First-principles data

Within RPBE on r2SCAN geometries, vacancy-mediated vanadium diffusion in hexagonal Os in P6_3/mmc, #194 (on the Os sublattice, in a pair with one Os vacancy) (remark: the same calculation in r2SCAN missed its lab check on differences between solutes) is found to have an activation energy of diffusion with equilibrium vacancies of 6.01 eV and an activation energy of diffusion at a fixed vacancy concentration of 2.94 eV.
Within optB86b-vdW on r2SCAN geometries, vacancy-mediated Ag diffusion in hexagonal TaN in P-62m, #189 (Ta sublattice, paired with V_Ta, rich limits at the elemental references or the onset of spontaneous vacancy formation, other compounds not considered) (remark: the same calculation in r2SCAN missed its lab check; may not be converged with the cell's size; diffusion in real samples may be far faster) is found to have an activation energy of diffusion with equilibrium vacancies (Ta-rich) of 6.87 eV and an activation energy of diffusion with equilibrium vacancies (N-rich) of 4.19 eV.
Vacancy-mediated Pt diffusion in hexagonal NbN in P-6m2, #187 (Nb sublattice, paired with V_Nb, rich limits at the elemental references or the onset of spontaneous vacancy formation, other compounds not considered) was studied in RPBE on r2SCAN geometries (remark: the same calculation in r2SCAN missed its lab check; diffusion in real samples may be far faster), where its activation energy of diffusion with equilibrium vacancies (Nb-rich) equals 5.11 eV and its activation energy of diffusion with equilibrium vacancies (N-rich) equals 3.20 eV.